Simulation summary

Sr2Co6Al3Ga (space group P-6m2) by vdW-DF (remark: doubtful: it includes the strain energy of another functional's geometry) => formation energy referenced to the P6/mmm phases of SrCo3Ga2 and SrCo3Al2 -0.047 meV atom⁻¹
SrCo3AlGa (space group P6_3/mmc) by vdW-DF-cx (remark: doubtful: it includes the strain energy of another functional's geometry) => formation energy referenced to the P6/mmm phases of SrCo3Ga2 and SrCo3Al2 2.539 meV atom⁻¹